Calculated properties

α-Si3N4, Au atom occupying a Si lattice site, Wyckoff 6c, CN = 4 (N), d_avg = 1.74 Å
functional: G₀W₀@r2SCAN + r2SCAN relaxation energies
remark: spin-orbit coupling matters here, and is left out; less sure for a partly filled d or f shell; an unsure finite-size correction; the host's gap may be too narrow; not converged with the cell's size; not checked against measurements
transition level above valence band (-2/-3): 3.78 eV

Si, substitutional Mn atom, total magnetic moment 4 μB for q = -1 and 5 μB for q = -2
functional: HSE
transition level above valence band (-1/-2): 0.99 eV
transition level below conduction band (-1/-2): 0.15 eV

AlN, H atom occupying a N lattice site
functional: r2SCAN with HSE06 band edges
remark: a charge may not be stable; the host's gap may be too narrow
transition level above valence band (-1/-2): 5.35 eV
transition level below conduction band (-1/-2): 0.24 eV

C (Fd-3m), Fe at an interstitial site
functional: DD-RSH-CAM
remark: a lower state may be missing; less sure for a partly filled d or f shell; this method missed its lab check
transition level above valence band (+1/0): 1.55 eV
transition level below conduction band (+1/0): 4.01 eV
transition level above valence band (0/-1): 4.10 eV
transition level below conduction band (0/-1): 1.46 eV

2H-WS2, I atom occupying a S lattice site
functional: HSE
remark: a charge may not be stable; this method missed its lab check
transition level above valence band (0/-1): 1.56 eV
transition level below conduction band (0/-1): 0.03 eV

monoclinic HfO2 (P21/c), interstitial Pd
functional: DD-RSH-CAM
remark: a lower state may be missing; less sure for a partly filled d or f shell; this method missed its lab check
transition level above valence band (+2/+1): 3.53 eV
transition level below conduction band (+2/+1): 3.26 eV
transition level above valence band (+1/0): 4.08 eV
transition level below conduction band (+1/0): 2.71 eV
transition level above valence band (0/-2): 5.79 eV
transition level below conduction band (0/-2): 0.99 eV

alpha-Ga2O3 (R-3c), F atom occupying an O lattice site
functional: HSE06 + a hydrogenic model with r2SCAN's band mass
remark: the host's gap may be too narrow; this method missed its lab check
transition level above valence band (+1/0): 4.62 eV
transition level below conduction band (+1/0): 0.02 eV

4H-SiC (P63mc), Ca on C's site, on the 2b site with 4 Si neighbours at a mean 1.88 Å
functional: G₀W₀@r2SCAN + r2SCAN relaxation energies
remark: a charge may not be stable; the host's gap may be too narrow; not converged with the cell's size; not checked against measurements
transition level above valence band (-1/-2): 3.23 eV

alpha-AlF3 (R-3c), Ni at an interstitial site
functional: DD-RSH-CAM
remark: a lower state may be missing; less sure for a partly filled d or f shell; the carriers may be the host's own; a charge may not be stable; the host's gap may be too wide; the guest may have taken a host atom's site; this method missed its lab check
transition level above valence band (+3/+2): 2.01 eV
transition level below conduction band (+3/+2): 13.51 eV

As2Se3 (C2/m), Zn at an interstitial site
functional: DD-RSH-CAM
remark: a lower state may be missing; this method missed its lab check
transition level above valence band (+2/0): 0.51 eV
transition level below conduction band (+2/0): 0.43 eV

in-plane N_Se + V_Se pair in a suspended 2H-MoSe2 monolayer
functional: r2SCAN+rVV10 + SOC
remark: such values missed their lab check
transition level above valence band (+1/0): -0.26 eV
transition level below conduction band (+1/0): 1.72 eV
transition level relative to the vacuum level (+1/0): -5.74 eV
transition level above valence band (0/-1): 0.59 eV
transition level below conduction band (0/-1): 0.87 eV
transition level relative to the vacuum level (0/-1): -4.89 eV

HfZrO4 (Cmmm), Ge atom occupying a Zr lattice site
functional: HSE
remark: a charge may not be stable; the host's gap may be too narrow
transition level above valence band (+1/0): 0.50 eV
transition level below conduction band (+1/0): 4.82 eV

2H-WSe2 (P63/mmc), F at an interstitial site
functional: DD-RSH-CAM + a hydrogenic model with r2SCAN's band mass
remark: a lower state may be missing; this method missed its lab check
transition level above valence band (0/-1): 0.09 eV
transition level below conduction band (0/-1): 1.42 eV

As_B in free-standing monolayer h-BN
functional: HSE
remark: such values missed their lab check
transition level above valence band (+1/0): -0.44 eV
transition level relative to the vacuum level (+1/0): -7.01 eV

B-Ta2O5 (C2/c), Mg atom occupying a Ta lattice site
functional: r2SCAN with HSE06 band edges + a polaron self-interaction correction
remark: the host's gap is unsure; the carriers probably lie mostly on the host's atoms
transition level above valence band (-2/-3): 1.46 eV
transition level below conduction band (-2/-3): 3.28 eV

free-standing 2H-MoS2 monolayer with an adsorbed Fe atom
functional: rev-vdW-DF2
remark: such values missed their lab check
transition level above valence band (0/-1): 1.72 eV
transition level below conduction band (0/-1): 0.01 eV
transition level relative to the vacuum level (0/-1): -4.44 eV